Task: estimate the r²SCAN molecular dynamics result for the recoil ejection of GeCl from the surface of initially clean asymmetric-dimer Ge(100)-p(2×2) with HCl added to a coverage of 0.8 × 10¹⁴ cm⁻² (kick along the outward normal to the group GeCl as a whole, which has 3 Ge-Ge bonds to the surface and whose Ge lies 2.04 Å below the highest atom, 1.28 nm² cell at 0 K, one trajectory after a recoil of 6.716 eV).
Answer: z(16.19 fs) − z(0) for GeCl 0.55 Å, z(31.59 fs) − z(0) for GeCl 1.02 Å, z(51.39 fs) − z(0) for GeCl 1.53 Å, z(73.39 fs) − z(0) for GeCl 2.02 Å, z(99.79 fs) − z(0) for GeCl 2.54 Å and z(128.39 fs) − z(0) for GeCl 3.01 Å